reaction Cu(acac)2* → Cu(acac)* + acac* on Al-terminated θ-CuAl2(001) precovered with 1.1 acac per nm², 1.83 nm² cell, acac: acetylacetonate
functional: harmonic transition-state theory on optB88-vdW//rev-vdW-DF2
remark: the same calculation in rev-vdW-DF2 missed its lab check on clean surfaces' barriers; it may split as it lands; the saddle has no imaginary mode on a rigid slab; may be too fast, as any rise to the separated fragments isn't counted
log10 of the rate constant of the forward reaction in s⁻¹ at 200 °C: 11.7
log10 of the rate constant of the forward reaction in s⁻¹ at 300 °C: 11.9
log10 of the rate constant of the forward reaction in s⁻¹ at 400 °C: 11.9

(101) surface of α-cristobalite SiO₂ with 4.9 Q³ silanols/nm², band of the bend of OH bonded to Si (mixed with the Si-O stretch of OH bonded to Si; motion of the slab's own bonds; one mode per cell) at the reacting site before the step O-H* + Hf(NEtMe)4 → O-Hf(NEtMe)3* + HNEtMe, cell area 1.6 nm²
functional: GGA-PBEsol
remark: such values missed their lab check in r2SCAN+rVV10
harmonic vibrational wavenumber ν̃: 991 1/cm

amorphous In-Ga-Zn-O (In:Ga:Zn = 1:4:1), Ga atom (bonded to 5 O; 2.70 Å from the defect) at an O vacancy holding two H (charge +2; as one H on metal and a hydroxyl; the missing O was bonded to 3 Ga; nearest metals Ga at 1.5 Å, Zn at 2.9 Å, Ga at 3.0 Å, Ga at 3.0 Å and Ga at 3.0 Å)
functional: r²SCAN
remark: not checked against measurements; a learned potential made the glass; includes a lasting rearrangement of the glass; without the cell's charged background, about 0.2 eV higher per unit of positive charge; with the core hole its sign may differ
initial-state chemical shift of the Ga 1s binding energy from its mean in the defect-free film: 0.17 eV
Ga 1s BE shift (initial state only, same atom, defective minus pristine): 0.39 eV

hexagonal La₂O₃ (space group P-3m1), complex of H at an interstitial site and Sr replacing La, charge -1, spin 1/2, about Cs symmetry, nucleus: O with 3 La at 2.32 to 2.41 Å, 1 Sr at 2.44 Å and 1 H at 2.47 Å, 2.47 Å from the atom with the most spin, mean of 2 alike
functional: r2SCAN on HSE06 geometries
remark: this charge is never the stable one; in a test radical the isotropic part was over 25% off the all-electron value
isotropic part of the ¹⁷O hyperfine tensor: -15.7 MHz
¹⁷O anisotropic HFCC A_aniso (A∥ = A_iso + 2A_aniso): -11.2 MHz